crystal	symmetry	case	functional	remark	conduction band minimum below the vacuum level [eV]	experiment
ferroelectric NaNO2 (010)	-	film thickness 11.0 Å	HSE06@PBE	-	3.6	-
InGaPAs (11-20)	#160	film thickness 4.1 Å	HSE06 hybrid DFT	-	3.3	-
BiSbTe3	R3m	sheet, 1 layer	r²SCAN+rVV10	doubtful	4.3	-
GeSe2	-	sheet	GGA-PBE	-	4.4	-
In2GaAlN4 (11-20)	#156	film thickness 8.4 Å	TPSS	-	4.4	-
chalcopyrite CdGeAs2 (110)	-	film thickness 12.6 Å	r²SCAN+D3(BJ)-ATM	-	4.4	-
HfSSe	#160	ultrathin sheet, thickness of 3 layers	PBE+D3(BJ)	doubtful	6.0	-
GaAl5N6 (10-10)	#157	film thickness 4.7 Å	PBE0@PBE	-	2.8	-
CsYHgSe3 (110)	#63	film thickness 12.2 Å	GGA-PBEsol	-	3.3	-
AlN (001)	#225	film thickness 8.1 Å	HSE06@PBE	-	1.2	AlN (phase not stated): electron affinity = 1.9 eV (clean surface, approximate)
ordered Mg0.5Zn0.5Cl2	#10	ultrathin sheet, thickness of 2 layers	PBEsol+D3(BJ)	-	3.6	-
Bi2OSe2	-	neutral vacancy on the Se sublattice (VSe) (4-fold site) in a sheet, 20 atoms/cell	GGA-PBE	doubtful	4.5	-
HfO2	-	(100) film, about 7 Å thick	PW91	-	2.0	-
Bi4TeS5	-	sheet	r2SCAN meta-GGA	-	5.2	-
Li3Al2GaO6 (010)	#12	film thickness 12.8 Å	r²SCAN+D4	-	2.1	-
MgZnO2	R-3m	(10-10) surface, 3.5 Å film	PBE+D3(BJ)	-	4.0	-